Calculated properties

We ran DFT-r2SCAN on O_i in MgO (charge -2, atom: Mg with 7 O at 1.83 to 2.43 Å, 1.8 Å from the defect) and found that its net Bader charge on Mg in the ground state is 1.66 e and its change in Mg Bader charge relative to the perfect crystal is -0.01 e.